DFT results

formula; theory; remark; thermochemical threshold energy at 0 K [eV]
dissociative ionization of gaseous CBr2I into CBrI + Br⁺ + 2 e⁻ by electron impact; B2GP-PLYP-D3(BJ)//ωB97X-D3(BJ); not checked against measurements; 14.12